Calculated properties

PBEsol on r2SCAN+rVV10 geometries gives a shorted metal-ferroelectric-metal structure of Pca2_1 HfO2(001) with Ti-terminated TiN(111) as top and bottom electrodes (8 cation planes thick, rock-salt TiN strained to fit the film, abrupt single-domain model, polarization counted from cubic fluorite, with 1/2 O removed and 1/2 N added for each outermost cation at its top interface, at the top electrode) (remark: the same calculation in r2SCAN+rVV10 missed its lab check; a band edge is near the Fermi level in r2SCAN+rVV10, so carriers may spill into the film; electrons in the film probably pin an interface's barrier; includes any change in the interface's bonding) a change in the interfacial barrier EC − EF on ferroelectric switching (P away from minus toward the electrode) of 1.08 eV.
HSE06 ΔSCF on r2SCAN+rVV10 geometries predicts that a surface O atom (bonded to 2 Al, and to Sb of the adsorbate; accepting an H bond from O; level with the adsorbate-free surface's top heavy atom) beside the adsorbed product of the step O-H* + SbCl3 → O-SbCl2* + HCl on surface-hydroxylated (0001) α-Al2O3 (areal density of bridging OH = 15.3 nm⁻²) (surface coverage 0.73 nm⁻²) (remark: its lab check passed, but had no case like this; the product may have lower forms; less sure, as electrons probably drifted into a level that the hole pulls down) has a binding energy Eb of the oxygen 1s level with respect to the vacuum level of the surface without adsorbates (calibrated to one measured line) of 534.49 eV and an O 1s binding energy shift relative to the substrate peak of 0.33 eV.
ωB97X-D3(BJ) gives the gas-phase formation of TaH4Cl and HCl from TaH3Cl2 and H2 by protonolysis a distance between the Ta and Cl atoms of the reacting bond in the first reactant of 2.26 angstrom, a Mayer bond index for the Ta-Cl bond that reacts in the first reactant of 1.21, a Ta partial charge in the first reactant (Hirshfeld scheme) of 0.52 e, a H–H distance of the second reactant's reacting bond of 0.76 angstrom and a Mayer bond order (MBO) of the second reactant's reacting H–H bond of 1.00.
r2SCAN+rVV10 gives wurtzite-structure ZnO containing 4.17 at.% sodium and 4.17 at.% gallium relative to total cations (zero stress, single Zn44Na2Ga2O48 SQS, homogeneous polarization switching via the nonpolar h-BN-like phase) a mean anion travel with respect to the cation sublattice of 1.248 angstrom and a path-averaged effective charge of an anion of -2.00 e.
HISS gives H interstitial near the interface between h-BN and monolayer WSe2 (3.3 Å into the h-BN from interface 2, bonded to 1 N at charge +1, bonded to 2 B at charge -1, Fermi level at the VBM of monolayer WSe2, against H2 molecules) (remark: one site in one model; includes a wider rearrangement of the stack; not converged with the cell's size; not checked against measurements) a formation energy, charge state +1 of 0.41 eV, a formation energy, charge state 0 of 2.88 eV and a formation energy, charge state -1 of 3.69 eV.
HISS predicts that the arsenic vacancy (V_As) close to the interface of indium-terminated InAs(001) with Al2O3 (2.0 Å into the InAs from interface 1, the upper cation-terminated (001) face of InAs against Al2O3, at a site bonded to 4 In, Fermi level at the VBM of InAs, against grey As) (remark: one site in one model; includes a wider rearrangement of the stack; not checked against measurements) has a formation energy, charge state -2 of 5.66 eV.
PBEsol on rescaled r2SCAN geometries gives N migration by the interstitial mechanism in W2C (space group P-31m) (at rest N takes a site of C and pushes that atom out) (remark: not checked against measurements; the lowest interstitial has a host atom off its site, which may take a high barrier to reach; in the undisturbed crystal it would dissolve less, bind to vacancies more strongly and perhaps move faster; reaching this path from the most stable site may cost more) a migration barrier for 3D diffusion without ZPE correction of 2.20 eV and an activation energy for three-dimensional migration including r2SCAN zero-point energy of 2.18 eV.
PBEsol on HSE06 geometries gives a Sc-on-Si substitution in orthorhombic disilicon dinitride oxide (space group Cmc2_1) (charge +1, spin 1, about C1 symmetry, nucleus: Sc with 1 O at 1.85 Å and 4 N at 1.97 to 2.87 Å, part of the defect, 2.17 Å from the atom with the most spin) (remark: transition-metal guests' couplings missed their lab check) an isotropic ⁴⁵Sc hyperfine coupling constant A_iso of -5.60 MHz and an anisotropic hyperfine constant b of ⁴⁵Sc (A∥ = a + 2b) of 0.16 MHz.
DLPNO-CCSD(T)/CBS//B3LYP-D4 plus ωB97M-V/SMD solvation gives the aqueous cleavage of the Si-H bond of Si(SiH3)3-H (a cluster model of silicon) by OH⁻ (4 further explicit waters, etchant at 1 mol/L, associative path) (remark: this method missed its lab check) a ΔG‡ at 25 °C (maximum rise in G from the reactants or any prior minimum) of 88.9 kJ/mol and a log10(k_Eyring/s⁻¹) per bond at 25 °C with 1 mol/L etchant of -2.8.
r2SCAN-D4//ωB97X-D3(BJ) predicts that MoF5 + SiHCl3 → Mo(SiCl3)F4 + HF (silylation, gas phase) (remark: not checked against measurements) has a heat of reaction ΔH at 298 K of 87.8 kJ/mol.
TASK on r2SCAN geometries predicts that rutile GeO2:H (P42/mnm) with H_O on 2.08% of O sites, 1.5×10²¹ cm⁻³ (neutral dopants in a periodic supercell, undoped r2SCAN lattice parameters, without SOC) (remark: not checked against measurements; dopant states pin the Fermi level, so the carrier count is an estimate) has a VBM energy of the doped crystal relative to the pristine VBM, after alignment at the host cores of -0.067 eV, a spectral weight retained by the valence band edge of 96 %, a percentage contribution of hydrogen to the valence band maximum (VBM) of 0.0 %, a CBM energy of the doped crystal relative to the pristine CBM, after alignment at the host cores of 0.187 eV, a conduction-band-edge spectral weight after doping of 95 % and a percentage contribution of hydrogen to the conduction band minimum (CBM) of 1.3 %.
transition-state theory on r2SCAN+rVV10 predicts that the reaction Si-O + NH3 → Si-NH2 + H-O of one molecule with one Si-O bond in CaMgSi2O6 in non-crystalline form (at one 1.6 Å bond picked as typical, with the attacked Si bonded to 4 O, and the leaving O to 1 Si, 1 Mg and 1 Ca at angles of 118° and 144° to the bond) (remark: not checked against measurements; a learned potential made the glass; other bonds change too; includes the molecule's move from another atom, where it may react more easily; leaves out any barrier to the bond's final parting; no tunnelling or back reaction) has a log₁₀(k0/s⁻¹) at 25 °C, with the zero-point term absorbed into the prefactor k0 of 14.6, a log₁₀(k0/s⁻¹) at 400 °C, with the zero-point term absorbed into the prefactor k0 of 13.9 and a log₁₀(k0/s⁻¹) at 900 °C, with the zero-point term absorbed into the prefactor k0 of 13.8.
LDA on r2SCAN+rVV10 geometries gives a metal-ferroelectric-metal stack of (001)-oriented P4mm PbZr0.5Ti0.5O3 and V(001) electrodes at zero bias (17 cation planes thick, ending in PbO, ordered alloy, bcc V strained to fit the film, single domain) (remark: the same calculation in r2SCAN+rVV10 missed its lab check; the electrode is strained by up to 5.3%; an interface reacted; includes any change in the interface's bonding) a change in the interfacial barrier EC − EF on ferroelectric switching (P away from minus toward the electrode) of 0.32 eV.
B2GP-PLYP-D3(BJ)//ωB97X-D3(BJ) predicts that the gas-phase ion-pair formation e⁻ + Ti(NMe2)3(O2CH) → Ti(NMe2)2(O2CH)⁻ + NMe2⁺ (rearranged) + e⁻ (remark: not checked against measurements; a ground state's spin is unsure) has a thermodynamic energy threshold E_thr at 0 K of 8.91 eV.
ωB97M-V/SMD//B3LYP-D4 gives the reaction in which HF, acting with the H3O⁺ cation, splits the Zr–O bond of ZrF3–OSi(OH)3 (a cluster model of zirconium silicate) in water (3 extra explicit H2O, [preassociated etchant] = 1 M, via initial coordination of the entering group to the metal) (remark: this method missed its lab check; in ωB97M-V/SMD it lies below a neighboring minimum, so is no barrier from that side; includes the metal's uptake of water; the metal may hold too few waters; forms with a further bridge, which can be much lower, were left out) a ΔG(separated reactants → TS2) at 25 °C (H transfer) of -28.4 kJ/mol.
r2SCAN+rVV10 gives a gain peak (mostly the O-H stretch of weakly hydrogen-bonded OH bonded to Si) in the infrared difference spectrum (after less before, reacting groups only, field normal to the surface, 20 cm-1 line width) of the step Si-O-H* + HfCl4 → Si-O-HfCl3* + HCl (earlier: SiCl4 binds at O-H and loses Cl as HCl, then H2O replaces the grafted group's Cl with OH, releasing HCl (three times)) on α-cristobalite SiO2(101) with a single-silanol density of 4.9 nm⁻² (supercell cross-section 1.6 nm²) (remark: not checked against measurements; the product may have lower forms) an IR intensity increase ΔI per cell, as one line of the same peak height of 110 km/mol.
DD-r2SCAN predicts that a complex of a Mo-on-In substitution and the O self-interstitial in cubic indium sesquioxide (most stable configuration of each charge state) (remark: not checked against measurements) has a min eig(Pij), elastic dipole tensor, q = +3, EF − E_VBM = 0 (positive for expansion) of 3.9 eV, an intermediate principal value of the elastic dipole tensor (positive = expansive) for charge state +3, Fermi level at the VBM of 7.4 eV and a highest elastic dipole principal value for the defect with charge +3, Fermi level at the top of the valence band (expansion positive) of 10.9 eV.
LAK on r2SCAN geometries gives cubic BN (F-43m) with Si on 1.56% of the N sites (1.3×10²¹ cm⁻³) (periodic array of neutral dopants, at the undoped r2SCAN lattice, site symmetry 3m, no spin-orbit coupling) (remark: not checked against measurements; another form is close in energy, and other methods may prefer it) a calculated average energy of the next-to-lowest minority-spin dopant-induced band in the gap, from the valence band edge of 2.70 eV, a calculated lowest energy of the second-lowest minority-spin intragap impurity band above the VB edge of 2.47 eV, a calculated top of the second-lowest minority-spin impurity band in the gap above the valence band edge of 2.91 eV, a filled fraction of the second-lowest in-gap impurity band (minority spin) of 0.0 %, a Si character of the second-lowest minority-spin in-gap impurity band of 27 % and a fraction of the second-lowest minority-spin in-gap impurity band localized on the neighbors of Si of 33 %.
rev-vdW-DF2//r2SCAN+rVV10 gives a neutral S atom on Si's site in clean Si(001)-2×1, calculated in a cell of four dimers (1.18 nm² cell) (remark: r2SCAN+rVV10 missed its lab check) an energy change on moving the atom from the ninth layer to the top layer of -2.86 eV, an E(layer 2) − E(layer 9) of -1.02 eV, a ΔE(9→3) between dimer rows, negative when favorable of -0.24 eV and a segregation energy to the 3rd atomic layer from the 9th, under a dimer row (negative = energetically favored) of -0.97 eV.
HSE06 ΔSCF on r2SCAN+rVV10 geometries predicts that a C atom (in C6H18N3Si; bonded to 2 H and N, and to Si of the surface) of reacted SiH(NMe2)3 (split into C6H18N3Si (on N and Si) and H (on N)) on bare (0001) face of beta-Si3N4 (surface coverage 0.67 nm⁻²) (remark: not checked against measurements; the surface is metastable, as it has a lower form; other products may be lower) has a C 1s core-electron binding energy shift (ΔCEBE) from C attached to 3 H and one N in gaseous (Me2N)3SiH of -0.80 eV.
DFT (PBEsol) gives 2D ZrOF2 (monolayer, NbOI2 prototype) (paraelectric phase, on the ferroelectric lattice) (remark: not checked against measurements; it has no polar well) an energy difference ΔE (this structure minus the polar one) of 0.0 meV per 8-atom cell.
DFT (PBEsol) gives nitrogen displaced off-center from the platinum lattice site in trigonal intermetallic Pt2Al3 (space group P-3m1) (remark: not checked against measurements; a lower pair with a displaced host atom isn't counted) a ΔEf relative to the most stable N site (Pt-rich limit set by E_f = 0 for a native defect) of 0.55 eV.
DD-RSH-CAM predicts that interstitial Pt in rhombohedral BaTiO3 (space group R3m) (remark: a lower state may be missing; this method missed its lab check on levels) has a PL FWHM (300 K, electron capture, initial charge +3) of 0.67 eV.
r2SCAN-D4//ωB97X-D3(BJ) gives the reactant complex of the gas-phase ligand exchange Ir(CH2CHCHCH2)Cp + AlCl3 → Ir(CH2CHCHCH2)Cl + AlCpCl2 (spin singlet) (remark: not checked against measurements) a ΔH(298 K) relative to separated reactants of -125.4 kJ/mol.
rev-vdW-DF2 gives outward diffusion of F at the Co/Si-terminated CoSi2(110) surface (the most weakly bound atom of an adsorbed layer of 4.9 F atoms/nm² (4 per cell), with the others left on the surface, from its most stable site up to 2.15 Å deep to that on the surface) (remark: not checked against measurements; metastable, as a structure with a displaced host atom lies over 1 eV lower; not the effective barrier, as the route passes a lower minimum that would trap the atom) an energy of the saddle point relative to the starting site, without zero-point energy of 0.47 eV.
LAK on r2SCAN geometries predicts that a Zn atom (bonded to 5 O at 1.95 to 2.33 Å) in amorphous Ga-Zn oxide (Ga:Zn = 1:1) (defect-free, quenched sample 6) (remark: such values missed their lab check; a learned potential made the glass) has a QCC C_Q for Zn-67 of 16.5 MHz.
DD-r2SCAN predicts that the B vacancy in c-boron nitride (μ_tot(q = 0) = 3 μB, μ_tot(q = -1) = 2 μB) has a total mass-weighted distortion ΔQ (0/-1) of 0.56 amu^½ Å and a largest atomic displacement between the 0 and -1 charge states of 0.06 angstrom.
HSE06 (partly with r2SCAN force constants) + T-matrix predicts that a Cd-on-Mg substitution in magnesia (zero net charge) (remark: not checked against measurements) has a lowest resonance frequency of phonon scattering from scattering phase shifts, sharp and broad resonances alike of 4.4 THz.
ωB97X-D3(BJ) predicts that the gas-phase formation of SiH2(NH2)2 and HI from SiH2INH2 and NH3 by protonolysis has an entropy of the singlet transition state for step 2 of 2 relative to the separated reactants at 298 K and 1 bar of -143.5 J/(mol K) and a ZPE correction to the TS enthalpy relative to the isolated reactants (singlet surface, step 2 of 2) of -5.0 kJ/mol.
ωB97M-V/SMD//B3LYP-D4 predicts that the aqueous cleavage of the Ge-Si bond of GeH(SiH3)(OH)-SiH3 (a cluster model of SiGe) by water (helped by NH3) (3 further explicit waters, etchant at 1 mol/L, associative path) (remark: this method missed its lab check; ωB97M-V's barriers for Ge and SiGe are far above those from measured etch rates) has a ΔE‡_elec(gas) contribution to ΔG‡ (25 °C) of 120.8 kJ/mol, a continuum solvation term of the activation Gibbs energy ΔG‡ at 25 °C of -48.8 kJ/mol, a ZPE contribution to ΔG‡ at 25 °C of -3.5 kJ/mol, a thermal enthalpy term ΔH‡_therm of the Gibbs energy of activation at 25 °C of -2.3 kJ/mol and an entropic barrier −TΔS‡ at 25 °C of 58.2 kJ/mol.
r2SCAN meta-GGA predicts that an O atom (neighbours Zn at 1.89 Å (which has 3 O), Zn at 1.89 Å (4 O), In at 2.11 Å (4 O); 4.36 Å from the defect) at an O vacancy holding one H (charge 0; as H on metal; the missing O was bonded to 3 In; nearest metals In at 2.2 Å, In at 2.3 Å, In at 2.4 Å, Zn at 3.2 Å and In at 3.7 Å) in low-density amorphous structure of InGaZnO4 at 4.75 grams per cubic centimetre (remark: not checked against measurements; a learned potential made the glass; it may ionize in a larger cell; this form is never the stable one in HSE06) has an isotropic ¹⁷O hyperfine constant a_iso of -33.9 MHz, a ¹⁷O HFC tensor principal value of least magnitude of -26.6 MHz, a ¹⁷O hyperfine tensor eigenvalue of second-largest magnitude of -26.8 MHz and an oxygen-17 principal hyperfine parameter A of largest magnitude of -48.2 MHz.
HSE06 on r2SCAN+rVV10 geometries predicts that Ti/C co-doped Al0.75Sc0.25N (8.33% Ti on metal sites, 8.33% C on anion sites) constrained to the flat-layered hexagonal geometry (fully relaxed, single Al32Sc12Ti4C4N44 SQS) (remark: not checked against measurements) has a valence band edge relative to the wurtzite VBM, with levels aligned at the anions of 0.93 eV and a CBM offset from the wurtzite phase with alignment at the anions of -0.44 eV.